Simulation summary

| Crystal | Space group | System | Functional | Density of electronic states g(E) within roughly 0.4 eV on either side of the Fermi level [states/eV per atom] |
|---|---|---|---|---|
| Ba3Sc2NbO9 | P-3m1, trigonal | neutral niobium on the scandium site, 30-site supercell | DFT (PBEsol) | 0.000 |
| Ca2MgCu3As4 | C222, orthorhombic | - | DFT (LDA) | 0.139 |
| SrCuGaSi2 | I-4m2 | neutral C interstitial, 25-atom cell | AM05 | 0.301 |
| Cd3S2Se | Immm | - | DFT (PBEsol) | 0.228 |